1. Mo(110) with no preadsorbed species, band of the symmetric C-H stretch of CH3 bonded to N (one mode per cell) at the reacting site after the step NMe2* → NMe* + CH3* (earlier: NMe2 is adsorbed alone), 1.1 nm² surface cell: rev-vdW-DF2 (remark: the product may have lower forms) avg. bond length (stretching bonds) 1.105 angstrom
2. F on O's site in amorphous In-Zn oxide (In:Zn = 1:5), at an O site originally bonded to Zn at 1.96 Å, Zn at 1.99 Å, Zn at 2.01 Å, Zn at 2.09 Å: r2SCAN (remark: a learned potential made the glass; not checked against measurements; one site in one model; one of its charges may have a lower form; in a larger cell the conduction band may take its electrons; includes a lasting rearrangement of the glass) E_CBM - E(+/−) -1.55 eV
3. oxygen vacancy with 2 incorporated hydrogen atoms near the interface of amorphous HfO2 on amorphous Al2O3, 0.1 Å into the a-Al2O3 from interface 1: HISS (remark: one site in one model; a lower structure may be missing; the passivant doesn't stay bonded at the defect; includes a wider rearrangement of the stack; not checked against measurements) ΔE_pass relative to H2 molecules, EF at mid-gap of a-HfO2 (negative = exothermic) -0.93 eV
4. GaSb-I, migration of the Cu interstitial, path: the lowest for long-range travel, charge +1: PBEsol (remark: a rival form or path lies close; not checked against measurements) lowest principal value of the elastic dipole difference, saddle point minus orientation-averaged ground state (positive = expansive) -1.8 eV, intermediate principal value of the saddle-point elastic dipole tensor relative to the orientation-averaged ground state (positive = expansive) -1.4 eV, max. principal value of the migration dipole tensor, transition state minus orientational average of the ground state (> 0 for expansion) -1.3 eV
5. clean rutile GeO2(110) surface after O → 2 Cl exchange at 2.8 O sites per nm², reaction O(surface) + Cl2(g) → 2 Cl(surface) + 1/2 O2(g), 1.07 nm² supercell: RPBE//r2SCAN+rVV10 (remark: not checked against measurements; sensitive to the slab's thickness) average reaction energy from zero to this coverage 0.31 eV
6. AlSb:Mg (F-43m, N_Mg = 2.7×10²⁰ cm⁻³, 1.56% of Al sites), without spin-orbit coupling, r2SCAN+rVV10 cell size and shape kept as before doping, periodically spaced neutral dopants: r2SCAN (remark: not checked against measurements) v_doped/v_undoped (band velocity at the Fermi surface, supercell folding corrected) 0.95, Bloch spectral weight of the unfolded band at the Fermi level EF 92 %, Mg band character at EF 0.4 %, host band weight on the substitution site before doping (at the Fermi surface) 0.2 %
7. COOH adsorbed on silicon-terminated ZrSi2(021) (lattice axes c < a < b): optB88-vdW//rev-vdW-DF2 (remark: the same calculation in rev-vdW-DF2 missed its lab check) formation energy referenced to gas-phase H2O, CH4 and H2 0.82 eV
8. the reaction chd* → cyclo[CH2CHCHCHCHCH]* + H* on Ru(0001) precovered with 2.9 tmm per nm², 1.02 nm² cell, chd: 1,3-cyclohexadiene, tmm: trimethylenemethane: rev-vdW-DF2 (remark: this method missed its lab check on clean surfaces' barriers; it binds differently on the clean surface) ΔETS relative to the clean surface (gas-phase reference for both) 2.88 eV
9. fluorinated α-Al2O3(0001), with 15.3 bridging F per nm², then modified (O replaced by 2 F: 2.2 per nm²), recoil ejection of AlF from the surface, AlF given 13.36 eV along the outward surface normal as one unit, bound by 4 Al-F bonds, Al 1.34 Å beneath the top atom, 1.37 nm² cell, T = 0 K, one MD run, leaving fragment counted as the kicked atoms and any ligands that stayed on them, without those that detached: r2SCAN molecular dynamics peak restoring force F_max on the ejecting fragment 5.56 eV/Å, Δz of the departing fragment at the maximum restoring force 1.11 angstrom
10. one C guest atom on free-standing monolayer 1H-MoS2 with a top-and-bottom pair of V_S (closest possible), at its landing site: r2SCAN+rVV10 highest harmonic vibrational frequency of the guest (sheet fixed) 723 cm⁻¹, 2nd highest guest harmonic frequency in the rigid-sheet approximation 722 cm⁻¹, 3rd highest harmonic vibrational frequency of the guest (sheet fixed) 483 cm⁻¹
11. InGaZnO4 (space group R3m) doped with 1.4×10²¹ cm⁻³ Lu on 11.1% of the Zn sites, periodically doped crystal, Ga and Zn segregated by layer, neutral dopants, cell held at the pristine r2SCAN size and shape, no spin-orbit interaction: HSE06 on r2SCAN geometries (remark: this method missed its lab check) shift of the absorption onset to higher energy on filling the rigid bands of the undoped host with as many electrons 1.341 eV, m*e,opt of the undoped host in the RBA at matched carrier density 0.455 m₀, bare plasma energy for the same number of electrons in the rigid bands of the undoped host 2.03 eV
12. NTi (Fm-3m, #225), ordered substitutional alloy with Fe occupying 1/8 of the Ti sites, neutral Ti7FeN8 cell of symmetry Fm-3m, in tension along [100], other stresses relaxed: r2SCAN separation of the iron–nitrogen neighbours most extended by the load at 12.5% applied tensile strain 2.499 angstrom, separation of the iron–nitrogen neighbours most extended by the load at 15% applied tensile strain 2.567 angstrom, separation of the iron–nitrogen neighbours most extended by the load at 17.5% applied tensile strain 2.638 angstrom, separation of the iron–nitrogen neighbours most extended by the load at 20% applied tensile strain 2.708 angstrom